{"formula": "alpha-FeSO₄", "xc": "Boltzmann equation in the hybrid HSE06", "remark": "without scattering by spins", "max/min LTC anisotropy at 300 K (DFT-HSE06 + BTE)": 1.53, "lattice thermal conductivity along the least conductive direction at 300 K (BTE, HSE06) [W/m-K]": 3.06, "HSE06-BTE ⟨κl⟩ at 300 K [W/m-K]": 3.81}
{"formula": "As2 Hg1 Sn1", "sg": "I4̄2d", "xc": "r2SCAN+rVV10", "remark": "without scattering by electrons", "phononic thermal conductivity κph parallel to the crystallographic a axis at 300 K from the BTE at the r2SCAN level [W/m-K]": 1.01, "component of the lattice thermal conductivity tensor along b at 300 K (DFT-r2SCAN, BTE) [W/m-K]": 1.01, "r2SCAN BTE lattice thermal conductivity along c at 300 K [W/m-K]": 0.97, "average LTC at 300 K excluding isotope scattering, from r2SCAN Boltzmann transport calculations [W/m-K]": 1.00, "largest eigenvalue of κ_lat (r2SCAN, phonon BTE, T = 300 K) [W/m-K]": 1.01}
{"formula": "Sn2Te3", "sg": "Pnma", "xc": "HSEsol", "mass per unit volume [g/cm3]": 6.55, "decomposition energy ΔEd (compound minus competing phases) [meV per atom]": 48}
{"formula": "(112̄0) Fe4 Zn1 surface", "sg": "R3̄m", "xc": "DFT-r2SCAN", "vacuum work function [eV]": 4.68}
{"formula": "Al12 Mg16 Zn1", "sg": "I4̄3m", "xc": "DFT-r2SCAN", "net magnetization [Bohr magnetons per atom]": 0.00}
{"formula": "Zr5In2C3", "sg": "R-3m", "xc": "anisotropic Eliashberg theory in r2SCAN", "Tc (anisotropic Eliashberg, r2SCAN) [K]": 0.0}
{"formula": "As1 C2 Ti3", "sg": "P6₃/mmc", "xc": "DFT-r2SCAN", "relative spread of the superconducting gap over the Fermi surface (r2SCAN, with any SOC correction) [%]": 33, "clean-limit London penetration depth (r2SCAN, with any spin-orbit correction) [nm]": 71, "r2SCAN superconducting coherence length in the clean limit, including any spin-orbit correction [nm]": 17, "λep⟨(ħω)²⟩ in r²SCAN, including any correction for spin–orbit coupling [meV²]": 1328, "ωln [meV]": 28.2}
{"formula": "Mg3 O6 W1", "sg": "P2₁/c", "xc": "MPB, on r2SCAN with the gap of HSE06", "minimum waveguide pitch (two guides, λ = 633 nm) [nm]": 1017}
{"formula": "In1 Sb4 Se7", "sg": "P3̄m1", "xc": "r2SCAN+rVV10", "mass per unit volume [g/cm3]": 5.98, "decomposition energy ΔEd (compound minus competing phases) [meV per atom]": 61, "cohesive energy [eV per atom]": 3.03, "electronic density of states at the Fermi level N(EF) [per eV per atom]": 0.50}
{"formula": "Zr3N", "sg": "R-3c", "xc": "DFT-r2SCAN", "spectral width of the hyperbolic region [eV]": 0.00, "chroma": 4, "CIELAB lightness": 77.7, "a* (CIE 1976 L*a*b*)": 1, "b*": 4, "smallest principal plasma frequency ħω_p [eV]": 2.73}
{"formula": "As1 P1 Si1 Zn1", "sg": "I2₁2₁2₁", "xc": "Boltzmann equation in r2SCAN", "proportion of κL due to wave-like phonon tunnelling at 300 K (Boltzmann equation, r2SCAN) [%]": 0.41, "ratio of maximum to minimum directional lattice thermal conductivity at 300 K from the Boltzmann transport equation with the r2SCAN functional": 1.08, "κ_lat along the lowest-conductivity axis (T = 300 K, BTE, r²SCAN) [W/m-K]": 19.06, "⟨Γ/ω⟩ (phonon BTE, r2SCAN, 300 K) [%]": 0.71, "r²SCAN-calculated mean κph at 300 K [W/m-K]": 19.9}
{"formula": "Ba1 F6 Ti1", "sg": "Fm3̄m", "xc": "r2SCAN+U+rVV10, without spin-orbit coupling, at 300 K", "electron density-of-states effective mass [m_e]": 20.44, "hole DOS mass [m_e]": 36.78}